First-principles data

| Crystal | Symmetry | System | Method | Remark | Result |
|---|---|---|---|---|---|
| long-period superstructure ε-Cu3Sn | - | - | r²SCAN | without LO-TO splitting | highest phonon wavenumber at q = 0 (without LO–TO splitting) 220 1/cm |
| AgCrF6 | P-1 | - | r2SCAN+U | - | mean vibrational wavenumber of the Ag sublattice 139 1/cm; mean vibrational wavenumber of the Cr sublattice 365 1/cm; mean vibrational wavenumber of the F sublattice 308 1/cm |
| AgGe2AsSe6 | C2/c | at 300 K | r2SCAN+rVV10 | - | heat-carrier mean free path (median) 2.4 nm; median group speed of heat-conducting phonon modes 1.2 km s⁻¹; κ-weighted median phonon relaxation time 2.0 ps |
| rhombohedral yttrium borate (YBO3) | R-3c | evaluated at temperature T = 300 K | r²SCAN | - | lattice component of thermal conductivity (κ_l) 6.5 W/mK; lattice thermal conductivity κ_l in the absence of isotopic disorder 6.6 W/mK; lattice thermal conductivity including grain-boundary scattering (100 nm grains) 4.8 W/mK; lattice thermal diffusivity 2.9 mm²/s; volumetric heat capacity at constant volume 2.28 MJ/(m³ K); heat-capacity-weighted anharmonic phonon linewidth as a percentage of frequency 2.0 |